Simulation summary

Within r2SCAN shifted to the HSE06 gap, FrNaF2 (P4/nmm) is found to have a refractive index n (λ → ∞) of 1.52, an optical permittivity ε_opt of 2.31, a RI at 589 nm of 1.53, a Δn (long-wavelength limit) of 0.007, an optical birefringence at 589 nm of 0.008 and a νd of 74.
Within r2SCAN+rVV10, Y2CeCs3S6 (C2/m) is found to have a net magnetization of 0.08 μB/atom.
Ga2SbP (I-42d) was studied in DFT-r2SCAN, where its minimum gallium–phosphorus bond distance d_min equals 2.38 Å and its minimum gallium–antimony bond distance d_min equals 2.63 Å.
VSe2 (P-6m2) was studied in r2SCAN+rVV10 shifted to the HSE06 gap, where its n(E ⊥ c) at 589 nm equals 4.31 and its nc(589 nm) equals 3.71.
ScLaGe (P4/nmm) was studied in DFT-r2SCAN, where its La magnetic moment equals 0.35 Bohr magnetons, its Sc magnetic moment equals 0.51 Bohr magnetons and its Ge magnetic moment equals -0.05 Bohr magnetons.
Cu7Ni (Fm-3m) was studied in DFT-r2SCAN, where its ε′(633 nm) equals -14 and its dielectric loss factor ε″ at 633 nm wavelength equals 15.
Within r2SCAN+rVV10, C11H18BNO5 (P2_1) is found to have an enthalpy of formation of -0.48 eV/atom.
Within r2SCAN+rVV10, Ag4Te3Se2 (C2/m) is found to have an electron occupation of the 4p subshell per selenium atom of 4.6 and a centroid of the occupied Se 4p PDOS (EF = 0) of -3.14 eV.
Within r2SCAN+U, V4O7 (P-1) is found to have a stiffness matrix element C44 of 92.9 GPa, a stiffness matrix element C55 of 107 GPa, a stiffness matrix element C66 of 84.0 GPa, a stiffness matrix element C14 of -10.2 GPa, a stiffness matrix element C15 of -27.0 GPa and a stiffness matrix element C16 of -15.8 GPa.
Within DFT-r2SCAN, Au2Mg3Y2 (C2/m) is found to have a stiffness matrix element C46 of -2.7 GPa.
Within DFT-HSE06, PaCrSe4 (C2/c) is found to have a computed bandgap energy of 0.98 eV.
AgCuHf (P4/nmm) was studied in DFT-r2SCAN, where its size of the spin moment per hafnium atom with spin-orbit interaction included equals 0.16 Bohr magnetons and its total spin magnetic moment with spin-orbit coupling equals 0.38 μB per formula unit.
AgMg11Ca (C2/m) was studied in DFT-r2SCAN, where its Fermi-level density of states equals 0.48 per eV per atom.
AuPdCa (Imma) was studied in DFT-r2SCAN, where its electron occupation of the 4d subshell per palladium atom equals 9.5, its centroid of the occupied Pd 4d PDOS (EF = 0) equals -2.78 eV, its electron occupation of the 5d subshell per gold atom equals 9.7 and its centroid of the occupied Au 5d PDOS (EF = 0) equals -4.92 eV.
EuRh3Ge7 (R-3c) was studied in DFT-r2SCAN, where its electron occupation of the 5d subshell per europium atom equals 1.9, its centroid of the occupied Eu 5d PDOS (EF = 0) equals -3.93 eV, its electron occupation of the 4f subshell per europium atom equals 6.7, its centroid of the occupied Eu 4f PDOS (EF = 0) equals -0.42 eV, its electron occupation of the 4d subshell per rhodium atom equals 8.3 and its centroid of the occupied Rh 4d PDOS (EF = 0) equals -2.97 eV.
MgRhSn (F-43m) was studied in DFT-r2SCAN, where its V/N equals 20.0 Å^3/atom.
Within DFT-r2SCAN, Cs3K2TlF6 (C2/m) is found to have a Vzz(K) of 1.45 ×10²¹ V/m², a quadrupole asymmetry parameter for potassium of 0.03, a modulus of the potassium nuclear quadrupole coupling e²Qq/h of 2.11 MHz, a highest K NQR frequency of 1.06 MHz, a Vzz(Tl) of 5.30 ×10²¹ V/m² and a quadrupole asymmetry parameter for thallium of 0.18.
Within DFT-r2SCAN, NiV4S8 (C2/m) is found to have an average QTAIM charge of Ni of 0.84 e, an average QTAIM charge of V of 1.54 e and an average QTAIM charge of S of -0.88 e.
Within DFT-r2SCAN, Mn3Pd5 (P4/mmm) is found to have a minimum manganese–palladium bond distance d_min of 2.66 Å.
IrLa5S4 (I4/m) was studied in r2SCAN+rVV10, where its electronic density of states N(EF) with SO coupling equals 0.83 per eV per atom and its cohesive energy with SOC equals 6.08 eV/atom.
Within r2SCAN+U+rVV10, Cr2RbCl6 (P-31m) is found to have an electron effective mass for density of states calculations of 12 m_0, a CB effective density of states at 300 K of 9.8e+20 per cm³, a separation between the lowest conduction band and the next one of the same spin of 0.48 eV, a separation between Ec↑ and Ec↓ of 2.15 eV, a hole effective mass mp* of 19 m_0 and a valence-band density-of-states effective mass of 11 m_0.
Within DFT-r2SCAN, fischesserite (AuAg3Se2) is found to have an average atomic basin volume of silver from Bader analysis of 18.6 Å^3, an average atomic basin volume of gold from Bader analysis of 21.7 Å^3 and an average atomic basin volume of selenium from Bader analysis of 24.4 Å^3.
Within DFT-r2SCAN, Cu2O(SeO4) (C2/c) is found to have a V/N of 11.8 Å^3/atom.
Within DFT-r2SCAN, Hf3Co2Pd2As4 (Pm) is found to have a Fermi-level density of states of 0.43 per eV per atom.
CoMgGd2O6 (R-3) was studied in r2SCAN+U shifted to the HSE06 gap, where its refractive index n (λ → ∞) equals 2.33, its optical permittivity ε_opt equals 5.45, its RI at 589 nm equals 2.48, its Δn (long-wavelength limit) equals 0.036, its optical birefringence at 589 nm equals 0.020 and its νd equals 9.6.
Within DFT-HSE06, Rb2GeS3 (C2/m) is found to have a computed smallest valence-to-conduction band separation at the same k-point of 3.48 eV and a computed Eg (with SOC) of 3.39 eV.
CuLa2BaS5 (I4/mcm) was studied in DFT-r2SCAN, where its Vzz(Ba) equals -3.16 ×10²¹ V/m², its quadrupole asymmetry parameter for barium equals 0.00, its modulus of the barium nuclear quadrupole coupling e²Qq/h equals 18.0 MHz, its highest Ba NQR frequency equals 9.01 MHz, its Vzz(La) equals -4.53 ×10²¹ V/m² and its quadrupole asymmetry parameter for lanthanum equals 0.41.
Within DFT-r2SCAN, La3Pd4Sb4 (Immm) is found to have a reflectance at a wavelength of 450 nm of 41 %, a reflectance at a wavelength of 550 nm of 43 %, a reflectance at a wavelength of 633 nm of 47 % and a reflectance at a wavelength of 650 nm of 48 %.
Co6LaAs4 (P-6m2) was studied in DFT-r2SCAN (remark: metallic, and in good metals electrons carry most of the heat), where its B/G equals 1.37, its longitudinal sound velocity equals 4.92 km s⁻¹, its vt equals 2.99 km s⁻¹, its vm equals 3.31 km s⁻¹, its Debye temperature equals 408 K and its minimal lattice thermal conductivity (k_min) equals 1.0 W/m·K.
Within DFT-r2SCAN, Zn3FeCr8S16 (R3m) is found to have an average atomic basin volume of zinc from Bader analysis of 13.3 Å^3, an average atomic basin volume of iron from Bader analysis of 13.2 Å^3, an average atomic basin volume of chromium from Bader analysis of 9.6 Å^3 and an average atomic basin volume of sulfur from Bader analysis of 23.0 Å^3.
Ba2ZnFeO6 (Fm-3m) was studied in r2SCAN+U, where its ε2 at 0.5 eV excluding the intraband (Drude) term equals 7.5, its ε2 at 0.75 eV excluding the intraband (Drude) term equals 2.5, its ε2 at 1 eV excluding the intraband (Drude) term equals 3.8, its ε2 at 1.25 eV excluding the intraband (Drude) term equals 6.3, its ε2 at 1.5 eV excluding the intraband (Drude) term equals 14 and its ε2 at 2 eV excluding the intraband (Drude) term equals 5.3.
Fe2IrPt6 (Fmmm) was studied in DFT-r2SCAN, where its highest spin moment in any atom-centred sphere equals 3.48 Bohr magnetons.